When n-type conduction in orthorhombic AgScSnS4 (silver scandium tin sulfide) (Imma) is calculated with HSE06+SOC, the Seebeck coefficient at 900 K (doping 1e+18 per cm³) is -442 μV/K, the Seebeck coefficient at 900 K (doping 1e+19 per cm³) is -273 μV/K and the Seebeck coefficient at 900 K (doping 1e+20 per cm³) is -124 μV/K.